Computed values

We ran DFT-r2SCAN on hexagonal iron monotelluride(11-20) (4.0 Å thick) (remark: doubtful: it includes the strain energy of another functional's geometry) and found that its surface energy γ is 0.19 J m⁻².